| compound | space group | case | functional | ionisation energy [eV] |
|---|---|---|---|---|
| Ga3BN2P2 (11-20) | P3m1, no. 156 | 8.3 Å film | r2SCAN+SOC | 5.18 |